DFT results

compound	space group	case	theory	calculated bandgap [eV]	experiment
orthorhombic As₄Mo₂TaW	Pmm2	-	r2SCAN+D3(BJ)-ATM	0.00	-
tetragonal CdMg₂S₄Zn	I4̄2m	-	HSE06 hybrid DFT	3.46	-
rhombohedral N₂Ti₃	R3m	lattice parameters set to Hf₃N₂ values	HSE06 hybrid DFT	0.00	-
WZrS2Se2	P3m1	-	HSE12s	0.00	-
tetragonal BaFNiP	P4/nmm	(001) biaxial strain, ε = +0.8%	r2SCAN+SOC	0.00	-
orthorhombic NbO₄Sb	Cmc2₁	-	HSE06 hybrid DFT	3.32	NbO4Sb (Pna21): band gap 3.12 eV (powder)
monoclinic CN₂Ti₆Zr₃	C2/m	(001) biaxial strain, ε = +0.8%	r2SCAN+SOC	0.00	-
triclinic NaS	P1̄	-	DFT (PBEsol)	1.65	-
CdHg2ZnTe4	P-4m2	-1% biaxial strain in the (110) plane	B1WC	0.67	-
rhombohedral Cd₂O₅Sc₂	R3m	-	DFT (PBEsol)	1.59	-
rhombohedral PS₃Sn	R3̄	[112̄0] axis strained uniaxially by -2%	HSE06 hybrid DFT	2.05	-
monoclinic O₈Ta₂W	Cm	(001) biaxial strain, ε = +2.25%	HISS	3.33	-